LC-ωPBE-D3(BJ)/SMD//B3LYP-D4 predicts that the aqueous cleavage of the Sn-O bond of Sn(OH)3-OZn(OH)(H2O)2 (a cluster model of an oxide of In, Ga, Zn or Sn, such as IGZO or ITO) by H2O2 (keeping its O-O bond) (3 additional explicit waters, etchant concentration 1 mol L⁻¹, via initial coordination of the entering ligand to the metal, not the lowest route located) (remark: this method missed its lab check; the metal has fewer neighbors than in many solids, so may react far more easily than its film; the metal may hold too few waters; ωB97M-V's barriers on metals are below measured ones; forms with a further bridge, which can be much lower, were left out) has an effective activation Gibbs energy at 25 °C (maximum rise above the lowest preceding minimum, reactants included) of 45.6 kJ/mol.
ωB97X-D3(BJ) gives the reactant complex of the gas-phase reaction MoO2Br2 + Si(NH2)(OSiH3)3 → MoO2(NHSi(OSiH3)3)Br + HBr (singlet; second reactant: a molecular model of an amino group on oxide; surface modeled: silicon oxynitride) a Mo–Br distance (bond broken in the reaction) of 2.50 Å, a Mayer bond order of the Mo–Br bond broken in the reaction of 0.93, a H–N distance (bond broken in the reaction) of 1.01 Å, a Mayer bond order of the H–N bond broken in the reaction of 0.91, a separation of the molybdenum and nitrogen atoms between which the reaction forms a bond of 2.36 Å and a Mayer bond order of the Mo–N bond formed in the reaction of 0.41.
vdW-DF2 predicts that Ti(NEtMe)4 adsorbed on bare Cu(111) (molecular adsorption, coverage 0.67 nm⁻²) (remark: the same calculation in r2SCAN+rVV10 missed its lab check) has an adsorption energy, negative when adsorption is favourable of -0.86 eV.
rev-vdW-DF2//r²SCAN+rVV10 predicts that the etch step (*O)3SiF + HF(g) + H2O(g) → (*O)2SiF2 + *OH + H2O(g) (HF breaking the Si-O back bond, with H2O as the proton's relay) on OH-covered amorphous SiO2 (4.1 nm⁻²) (one Si at the site coordinated before the step to F at 1.59 Å and O at 1.60, 1.62 and 1.63 Å, 1.45 nm² simulation cell) (remark: not checked against measurements; a better way to the gas may need less; one patch of a glass that a learned potential made; one site of one small amorphous model; the reference surface relaxed to a lower form; the surface is metastable, as it has a lower form) has an energy of the desorbed gaseous product relative to its adsorbed state of 0.58 eV.